Rb2HgO2 (I4/mmm) / HSE12s+SOC / theoretical minimum vertical band gap 3.845 eV
BaMn3As3 (P63/m, No. 176), (10-10) surface, film thickness 15.0 Å / EV93 / magnetization M 0.2 Bohr magnetons per atom
Nb4Mo3Cr (P4/mmm, No. 123), (110) surface, film thickness 11.2 Å / DFT-PBEsol / surface energy σ 2.8 J/m^2
SrRhNiGa2 (I-4m2, No. 119) / DFT-PBEsol / mean atomic volume 18 Å3/atom
Al7P6As (Imm2, No. 44), point defect Si(Al) (site 1 of 4), 1/14 substitution / r²SCAN+D3(BJ)-ATM / ΔE_sub 2.1 eV
Ba2HfS2Se2 (I4/mmm), (001) surface, 16.2 Å film / hybrid DFT (HSE06) / E_vac − E_VBM 5.2 eV
Ca2Ni (Cmcm, No. 63) / DFT-PBEsol / DOS within ~0.2 eV of E_F 0.708 states/eV per atom
Y2BiO2 (I4/mmm, No. 139), point defect N(O), 1/10 substitution / DFT (r2SCAN) / ΔE_sub 4.3 eV
TiAgCuAl (P4mm), (110) surface, 8.0 Å film / DFT (r2SCAN) / surface energy σ 1.6 J/m^2
LaScAl4 (F-43m, No. 216), point defect Zr(La), dopant: Zr, 12.5% / DFT (r2SCAN) / unit-cell parameter a 7.831 Å / doped-site bond distance d_avg, averaged over the 16 nearest neighbours 3.191 Å / change in cell volume per atom -1.676 %
ordered ReS0.5Te1.5 (P-1, No. 2), 2D sheet, 2-layer slab / r²SCAN+D3(BJ)-ATM / CBM effective mass 1.51 m_e
Hf3Co2NiSi3 (P3m1, No. 156) / DFT (r2SCAN) / mean atomic volume 16 Å3/atom
HfZrMn2Rh2Ge2 (P-4m2, No. 115) / RPA@r²SCAN / energy of mixing ΔE_mix (reference states: ZrMnRhGe and HfMnRhGe, both in space group F-43m) -11.50 meV/atom
Sc5In3N8 (Pmmm), neutral N vacancy (site 1 of 4), 32-atom cell / N12 / theoretical widest gap in the density of states around E_F 0.380 eV / theoretical HOMO-LUMO energy gap ΔE_HL 0.000 eV
CaAg2In (P63/mmc, No. 194) / DFT (r2SCAN) / unit-cell parameter a 4.791 Å / c lattice constant 9.129 Å / density ρ 6.782 g/cm³ / average nearest-neighbor distance 2.929 Å / minimum interatomic distance 2.879 Å
La2AsSe (Pmmn, No. 59), point defect Ge(As), 1/8 substitution / BEEF-vdW / DOS within ~0.4 eV of E_F 0.465 states/eV per atom
Ag3Au3O4 (R-3m) / SCAN (remark: doubtful: it includes the strain energy of another functional's geometry) / energy of mixing ΔE_mix (reference states: Ag3O2 and Au3O2, both in space group R-3m) -4.767 meV/atom
In2Ga2S3Te (P3m1, No. 156), point defect Br(S) (site 1 of 3), 1/12 substitution / r²SCAN+D3(BJ) (remark: doubtful) / ΔE_sub 0.9 eV
SnAt2 (P63mc, No. 186), 2D sheet, 2-layer slab / hybrid DFT (HSE06) / electron affinity (EA) 3.8 eV
La3Pt2Cu4 (C2/m, No. 12) / DFT (r2SCAN) / minimum interatomic distance 2.405 Å
Y8CSe3S4 (R-3m, No. 166), point defect Vac(S)^{×} (site 2 of 2), relative to the pure elements, supercell of 32 atoms / DFT-PBEsol / formation enthalpy 4.5 eV
Ba3MoO6 (P21/c, No. 14), point defect Rb(Ba) (6-fold site), 1/12 substitution / hybrid DFT (HSE06) / doped-site bond distance d_avg, averaged over the 6 nearest neighbours 2.879 Å / change in cell volume per atom -0.561 %
Zr4Au4AlGa3 (P-43m, No. 215) / DFT (r2SCAN) / mean atomic volume 21 Å3/atom
NbW3S3Se5 (Pm), As substituting for S (site 2 of 3), 1 in 6 / r²SCAN+rVV10 (remark: doubtful) / c lattice constant 12.72 Å
Pt2In3 (P-3m1, No. 164), point defect Ga(Pt), 1/12 substitution / optB88-vdW / DOS within ~0.4 eV of E_F 0.277 states/eV per atom
Hf4Zr2CN5 (C2/m, No. 12), (010) surface, film thickness 14.5 Å / hybrid DFT (HSE06) / work function φ 2.9 eV
AgTaN2 (I-42d, No. 122) / PET-OMAD-S (machine-learned potential) / mean atomic volume 14 Å3/atom
ordered ZrI0.5Br2.5 (Amm2, No. 38), point defect Te(I), 1/4 substitution / OFR2 (remark: doubtful: it includes the strain energy of another functional's geometry) / ΔE_sub 0.5 eV
Ga2SbBi (P-4m2, No. 115), point defect Ge(Bi), 1/8 substitution / DFT (r2SCAN) / unit-cell parameter a 4.370 Å / c lattice constant 6.244 Å / doped-site bond distance d_avg, averaged over the 4 nearest neighbours 2.463 Å / change in cell volume per atom -2.307 %
Mn2Co5 (C2/m) / MACE-MPA-0 (machine-learned potential) / mean atomic volume 11 Å3/atom
Hf4NiAl (I422, No. 97), point defect Al(Ni)^{×}, relative to the pure elements, supercell of 24 atoms / MACE-MPA-0 (machine-learned potential) / formation enthalpy 0.1 eV
CdHgZn2Te4 (P-4m2, No. 115), point defect Se(Te) (next to 2 Hg and 2 Zn), dopant: Se, 25% / RS-DDH / theoretical widest gap in the density of states around E_F 1.059 eV / theoretical HOMO-LUMO energy gap ΔE_HL 1.059 eV